Simulation summary

Calculations on TiWMn2 (P4/mmm) with DFT-r2SCAN yield a maximum ρλ over the transport axes of 19.8 ×10⁻¹⁶ Ω m².
With DFT-r2SCAN, we obtain for LaZn2Sn2 (I4/mmm) an abs. cross section per particle volume (small sphere in water, 400–700 nm) of 12 μm²/μm³ and an abs. cross section per particle volume (small sphere in water, 700–1350 nm) of 4.2 μm²/μm³.
Calculations on SrIn2TiF8 (P2/m) with r2SCAN+U+rVV10 shifted to the HSE06 gap yield a refractive index n (λ → ∞) of 1.90, a high-frequency dielectric constant of 3.60, a RI at 589 nm of 2.09, a long-wavelength birefringence of 0.161, a Δn(589 nm) of 0.309 and a direct absorption edge (α = 1 μm⁻¹) of 2.28 eV.
With r2SCAN+rVV10, we obtain for CsLuFeSe3 (P21/m) an atomic volume of 29.8 Å³ per atom.